When Ta2SbS4 in R3m is calculated with r²SCAN, the net spin moment is 0.00 μB/atom.
When YAu6 in R-3 is calculated with r²SCAN, the net spin moment is 0.00 μB/atom.
When Na2PdH2 in I4/mmm is calculated with r²SCAN, the net spin moment is 0.00 μB/atom.
In experiments on MgWO4 (P2/c), the static permittivity is 18 (298 K, eps22 component, 5-500 kHz). We ran r²SCAN on wolframite-type magnesium tungstate and found that its static dielectric constant ε0 is 13.3.